- CoFeNi$_{4}$ in P3m1, trigonal: OFR2 DOS near E$_{F}$ (about ±0.4 eV) 1.201 states/eV per atom, near-E$_{F}$ spin polarization -65.74 %, maximum atom-resolved spin moment 2.587 Bohr magnetons
- Y2IrNi in Fm-3m, (110) surface, 9.5 Å film: BLYP work function Φ 2.4 eV